Q: What does DFT (PBEsol) give for Ba2Sr3CaO6 in C2/m (remark: doubtful: the cell and its end members may not have kept one structure)?
A: The ΔE_mix vs. P4/mmm SrCaO₂ and P4/mmm BaSrO₂ is 1.133 meV atom⁻¹.

Task: estimate the r²SCAN+D3(BJ) result for monoclinic Ca₂Sr₃BaO₆ in C2/m (remark: doubtful: the cell and its end members may not have kept one structure).
Answer: ΔE_mix vs. P4/mmm SrCaO₂ and P4/mmm BaSrO₂ 2.831 meV atom⁻¹